At the r2SCAN with semicore states level, a Zn atom (bonded to 5 O at 1.91 to 2.35 Å) in amorphous InGaZnO4 of low density (4.75 g/cm³) (defect-free, quenched sample 8) (remark: such values missed their lab check; a learned potential made the glass) shows a ⁶⁷Zn quadrupole coupling constant (C_Q) of -34.6 MHz.